Formula  System  Functional  sum of Ga atomic spin populations [electrons]  sum of In atomic spin populations [electrons]  sum of Mn atomic spin populations [electrons]  sum of N atomic spin populations [electrons]
gallium nitride (GaN)  Mn_Ga-In_Ga associate, Q = +2, S = 1, ~C1  PBEsol on HSE06 geometries  0.12  0.01  1.77  0.10